Simulation summary

Q: What does PBE give for AlGaAsSb [Pmm2, #25] (-1% equibiaxial strain in (001)) (remark: doubtful: the gap is so narrow that the bands may be crossed or inverted)?
A: The computed smallest direct gap is 0.224 eV.

Q: What does MACE-MPA-0 (machine-learned potential) give for VSnS2Se2 [P-3m1, #164] (remark: doubtful: it includes the strain energy of another functional's geometry)?
A: The energy of formation is -0.46 eV/atom.

As measured, CdIn2S4 (Fd-3m) has a hole mass of 0.3 m_e.
Task: estimate the LDA result for CdIn2S4 [Fd-3m].
Answer: hole mass (harmonic mean over directions) 0.919 m_e

Task: estimate the MACE-MPA-0 (machine-learned potential) result for BeReN2 [P63/mmc].
Answer: energy of formation -0.13 eV/atom

Task: estimate the PBE result for copper indium ditelluride [R3m, #160] (+1.6% equibiaxial strain in (0001)).
Answer: density of states within about 0.2 eV of the Fermi level 0.118 states/eV per atom

Task: estimate the PBE result for Ge3SiO8 [P2] (+1.5% uniaxial strain along [100]).
Answer: lowest optical phonon at the zone centre (negative if imaginary) 183.3 cm⁻¹, mean electronic relative permittivity 4.380 and long-wavelength refractive index (mean over directions) 2.093

Q: What does PBE give for InTaScC [P-6m2, #187] (remark: doubtful: it includes the strain energy of another functional's geometry)?
A: The energy of formation is -0.56 eV/atom.

Task: estimate the SevenNet-l3i5 (machine-learned potential) result for B2 ScRu [Pm-3m] (+3% uniaxial strain along [110]).
Answer: lowest optical phonon at the zone centre (negative if imaginary) 152.9 cm⁻¹